LAK on r2SCAN geometries gives an O atom (bonded to 3 In; 3.12 Å from the defect) at interstitial H (charge -1; as a hydroxyl; nearest metals Ga at 2.4 Å, Ga at 2.4 Å, In at 2.6 Å, In at 2.7 Å and In at 2.9 Å) in amorphous InGaZnO$_4$ cooled from the melt at 3 K/ps (remark: such values missed their lab check; a learned potential made the glass; metals trap two of the electrons, and in HSE06 such forms are almost never as stable as charge +1) a C_Q(¹⁷O) of 3.96 MHz.